Compound; Space group; Functional; Result
K2Ca2AsSb; P4mm; GGA-PBEsol; "GH 10.47 GPa; aggregate Young's modulus Y (VRH) 27.01 GPa; elastic stiffness c11 43.45 GPa; elastic stiffness c12 3.93 GPa; elastic stiffness c13 15.71 GPa"
Co6FeMn; P4/mmm; MEAM (force field); "GH 76.62 GPa; aggregate Young's modulus Y (VRH) 203.9 GPa; elastic stiffness c11 325.8 GPa; elastic stiffness c12 111.2 GPa; elastic stiffness c13 166.9 GPa; elastic stiffness c33 264.1 GPa"